Simulation summary

## Ta0.44Al0.31La0.2Si0.05O1.96 glass
HSE06 hybrid DFT results
remark: a learned potential made the glass
computed E_g (with band tails): 5.03 eV

## lanthanum silicon oxynitride glass (La0.64Si0.36O1.023N0.438)
HSE06 hybrid DFT results
remark: a learned potential made the glass
computed E_g (with band tails): 3.90 eV